Calculated properties

## SrNiH₆ [R-3m], (11-20) surface, thickness t = 4.7 Å
PBEsol results
surface energy per unit area: 0.56 J/m²

## Rh2NiGe [Fm-3m]
PBEsol results
N(E) within ~0.2 eV of EF: 1.192 states/eV per atom
average electron speed at the Fermi level: 2.057 10⁵ m/s
spin polarisation of the electronic states near the Fermi level: -56.96 %
modulus of rigidity (Hill average): 43.18 GPa
Young's modulus (Voigt–Reuss–Hill average): 122.2 GPa
C11: 249.6 GPa

## La₈Ge₅Te [I-4], neutral vacancy on the lanthanum sublattice (9-fold site), supercell size: 28 atoms, reference: pure elements
r²SCAN results
defect formation enthalpy ΔHf: 1.97 eV

## Cu₃AsSe₄ [P-43m], antimony substituting for selenium, site fraction 1/16
r²SCAN results
N(E) within ~0.4 eV of EF: 0.452 states/eV per atom

## Sn₆Ge₉Si [Cm], neutral vacancy on the germanium sublattice (site 9 of 9), supercell size: 32 atoms, reference: pure elements
BEEF-vdW results
remark: doubtful: it includes the strain energy of another functional's geometry
defect formation enthalpy ΔHf: 0.75 eV

## Zr3RhPd2Al3 [P-62m], (10-10) surface, 6.2 Å film
PBEsol results
electron work function: 3.66 eV

## Mg9AgIn2 [P4/mmm]
SCAN+rVV10 results
N(E) within ~0.4 eV of EF: 0.391 states/eV per atom

## HfSnO4 [Pmn21], N substituting for O (next to 2 Hf and 1 Sn), 6.25% N
r²SCAN results
M_tot per cell: 0.998 μB
maximum local spin moment: 0.584 μB

## Y3Cu4Zn2 [C2/m], (110) surface, 15.5 Å film
HISS results
remark: doubtful: it includes the strain energy of another functional's geometry
surface energy per unit area: 1.20 J/m²

## α-quartz GeO₂, selenium substituting for oxygen, 4.17% Se doping
WC results
theoretical maximum bandgap in the neighbourhood of the Fermi energy: 1.866 eV
theoretical HOMO-LUMO gap: 1.866 eV
experimental value: undoped GeO2 (hexagonal, quartz type, P3121): band gap = 6.6 eV

## KNaTl2O2 [Cm], Pb substituting for Tl (site 1 of 2), 1 in 12
SCAN+rVV10 results
remark: doubtful: it includes the strain energy of another functional's geometry
ΔE_sub: 0.45 eV

## BaMgGa [P4/nmm], Cd substituting for Ga, 1 in 8
PET-MAD-S 1.6 (machine-learned potential) results
ΔE_sub: 0.37 eV